SiO<sub>2</sub>/Si(001) stack (structure 2), Si atom (bonded to 1 F at 1.58 Å and 3 O at 1.60 to 1.62 Å; bonded to the added F; 2.5 Å into the amorphous SiO2 from the interface) at an O vacancy with added 2 F (charge 0; 0.4 Å into the amorphous SiO2 from the interface) in a stack by HSE06 ΔSCF (remark: atoms' shifts narrowly missed their lab check; one small model of the interface; the frozen core made Si's shifts 12% too large in test molecules) -> XPS binding-energy shift of Si 2p from the same atom's defect-free value 0.44 eV